First-principles data

[r2SCAN+rVV10] bare (110) face of NiAl, surface Ni atom (bonded to 6 Al and 3 Ni, and to C of the adsorbate; level with the adsorbate-free surface's top heavy atom; one of 2 alike) beside reacted CF2 (split into CF (on Al and Ni) and F (on Al)), surface coverage 1.08 nm⁻² (remark: other products may be lower): shortest Ni–Al bond length = 2.41 angstrom, d_max(Ni–Al) = 2.62 angstrom, smallest bond length d(Ni–Ni) = 2.69 angstrom, longest Ni–Ni bond length = 2.90 angstrom, bond length between surface Ni and adsorbate C = 1.90 angstrom